Crystal, Symmetry, System, experimental value, Theory, Remark, Result
BiTi7, I4/mmm, "Sc(Ti) (next to 4 Bi and 8 Ti), site fraction 1/28", -, DFT (r2SCAN), -, density of states within about 0.4 eV of the Fermi level 1.183 states/eV per atom
As8Ga9N, P31m, "neutral As(Ga) (site 1 of 4), 36-atom cell, μ_i = μ_i(pure element)", -, hybrid DFT (HSE06), doubtful: it includes the strain energy of another functional's geometry, defect formation energy 1.80 eV
Zr2PtS6, P-3m1, "Ga substituting for Pt, 1 in 4", -, MACE-MPA-0+D3(BJ) (machine-learned potential), -, substitution energy -0.23 eV
Ag3CaSr2, P-3m1, "(10-10) surface plane, 13.9 Å thick", -, r2SCAN+SOC, -, work function 2.72 eV
La2CoCuC, P4/mmm, "Pt substituting for Cu, 1 in 6", -, WC, -, density of states within about 0.4 eV of the Fermi level 0.614 states/eV per atom
Sn2HgBi2, P4/mbm, "(100) surface, 12.9 Å film", -, DFT-PBEsol, -, mean distance to the nearest neighbour 3.119 Å; distance between the film's outermost nuclei 10.78 Å; shortest distance between two atoms 3.085 Å
Ni2SnZr2, P42/mnm, "(100) surface plane, 7.0 Å thick", -, PET-OMat-S (machine-learned potential), -, surface energy 1.65 J/m2
PH4I, P4/nmm, -, formation enthalpy -16.7 kcal/mol (298 K), vdW-DF-C09, -, energy of formation -0.23 eV/atom
Pt12W, Im-3, "neutral v(Pt), 26-atom host supercell", -, hybrid DFT (HSE06), -, density of states within about 0.4 eV of the Fermi level 0.744 states/eV per atom
FeGe3Mn2, Cmmm, "neutral v(Ge) (site 1 of 2), 36-atom cell, μ_i = μ_i(pure element)", -, hybrid DFT (HSE06), doubtful: it includes the strain energy of another functional's geometry, defect formation energy 1.53 eV
HfSe2Te2Zr, P-3m1, -, -, optB88-vdW, -, density of states within about 0.4 eV of the Fermi level 0.196 states/eV per atom
2H-NbTe2, P63/mmc, "sheet, 2 layers", -, rVV10, -, density of states within about 0.2 eV of the Fermi level 1.050 states/eV per atom
Cd4Mg3S4Se3, P1, "Te(S) (next to 1 Cd and 3 Mg), site fraction 1/8", -, DFT (r2SCAN), -, lattice constant a 4.215 Å; lattice constant b 9.377 Å; lattice constant c 10.32 Å; mean distance from the doped site to its 4 nearest neighbours 2.751 Å; change in volume per atom 2.811 %
HfZr2TaSe8, C2/m, "neutral Zr interstitial, 24-atom cell, from the pure elements", -, DFT (r2SCAN), doubtful: it includes the strain energy of another functional's geometry, defect formation energy -1.70 eV
Ti2MoRh9, P4/mmm, "neutral Ti vacancy, 48-atom cell, from the pure elements", -, hybrid DFT (HSE06), doubtful: it includes the strain energy of another functional's geometry, defect formation energy 5.55 eV
F5Rb2Ti, Immm, "(010) surface plane, 6.3 Å thick", -, r2SCAN+D3(BJ)-ATM, -, surface energy 0.53 J/m2
BaPt3Cu2, P6/mmm, "La substituting for Ba, 1 in 6", -, PET-OMAD-S (machine-learned potential), -, substitution energy -1.06 eV
AgGaSn2, P4/mmm, -, -, hybrid DFT (HSE06), -, density of states within about 0.4 eV of the Fermi level 0.329 states/eV per atom
CaS2Y, P63/mmc, "(11-20) surface plane, 3.9 Å thick", -, DFT (r2SCAN), -, density of states within about 0.2 eV of the Fermi level 0.609 states/eV per atom
Fe4GaTi5, P4/mmm, "(101) surface plane, 8.6 Å thick", -, DFT (r2SCAN), -, density of states within about 0.2 eV of the Fermi level 0.691 states/eV per atom
AlC2OTi4, Amm2, -, -, DFT (r2SCAN), -, density of states within about 0.4 eV of the Fermi level 0.343 states/eV per atom
Al2LaSiZn, I4mm, "neutral v(La), 25-atom host supercell", -, DFT (r2SCAN), -, mean outward shift of the defect site's first shell of neighbours -0.019 Å; largest shift of a host atom 0.038 Å
HgSe4SiTl2, I-42m, "neutral Si(Hg), 32-atom cell, μ_i = μ_i(pure element)", -, PET-MAD-S 1.6 (machine-learned potential), -, defect formation energy 0.94 eV
S3Sn2Te, P3m1, "Ge(Sn) (next to 3 S and 3 Te), site fraction 1/8", -, HSE06+D3(BJ), -, density of states within about 0.4 eV of the Fermi level 0.177 states/eV per atom